r2SCAN+rVV10 with HSE06 band edges gives Sn on the Ge site in ordered Sn0.125Ge0.875Te [R3m] (9b (0.17 0.83 0.33), allowed μ_i giving the lowest defect E_form) an E_form at the VBM (q = 0) of 0.03 eV.
r2SCAN + SOC gives MnRh6Cu [P4/mmm] a magnetic anisotropy constant K of 0.47 MJ/m³ and a magnetic anisotropy energy (MAE) of 0.31 meV per magnetic atom.
r2SCAN with HSE06 band edges gives a Mo atom occupying a Nb lattice site in Nb2O5 [P1] (position 1a, x/a = 0.71, y/b = 0.47, z/c = 0.0) (remark: further charges may be stable) a classical barrier ΔE_b for non-radiative hole capture in the 0 charge state of 1.15 eV.
r²SCAN predicts that Ca2Ir2Al3 [C2/m] has a magnitude of C_Q(Ir) of 529 MHz and a highest NQR transition frequency for Ir of 270 MHz.
r²SCAN gives Fe5RhIr2 [I4/mmm] a V_zz at the Ir nucleus of -3.89 ×10²¹ V/m², an Ir-site field-gradient asymmetry parameter of 0.34, a magnitude of C_Q(Ir) of 76.8 MHz and a highest NQR transition frequency for Ir of 39.1 MHz.
r2SCAN+rVV10 gives a film of tetragonal NbP(001) on cubic PbTe(100) an interfacial dipole of 0.06 eV.
r2SCAN+rVV10 gives Ba4CuZn [P4/mmm] a Cu-site field-gradient asymmetry parameter of 0.00 and a Zn-site field-gradient asymmetry parameter of 0.00.
r²SCAN predicts that SrMgH4 [Cmc21] has an electron polaron mass of 1.6 mₑ.
r²SCAN predicts that La3Au [Pnma] has a V_zz at the Au nucleus of 29.8 ×10²¹ V/m², an Au-site field-gradient asymmetry parameter of 0.06, a magnitude of C_Q(Au) of 394 MHz and a highest NQR transition frequency for Au of 197 MHz.
r²SCAN gives the 197Au Mössbauer spectrum of Zr2AuGa2 [P4/mbm] a ΔE_Q(Au) of -0.67 mm/s, a V_zz at the Au nucleus of -6.30 ×10²¹ V/m² and an Au-site field-gradient asymmetry parameter of 0.00.
r²SCAN gives the Mössbauer hyperfine parameters of 193Ir in Zr4RhIr2 [R-3m] a ΔE_Q(Ir) of 0.42 mm/s, a V_zz at the Ir nucleus of 2.72 ×10²¹ V/m² and an Ir-site field-gradient asymmetry parameter of 0.00.
r2SCAN+rVV10 gives Pm-3m ZrIr3(100) on Fd-3m La2Sn2O7(100) a shortest interfacial contact distance of 1.99 angstrom.